Calculated properties

According to PBE, Co$_4$Mn$_3$WP$_4$ in Pm ((100) plane strained biaxially by +0.75%) has an electronic density of states near the Fermi level (within about 0.4 eV) of 0.582 states/eV per atom, a spin polarization near E$_F$ of -11.13 %, a maximum site-projected spin moment of 2.943 Bohr magnetons, a strain energy of 1.340 meV/atom and an average in-plane stress (tensile positive) of 2.631 GPa.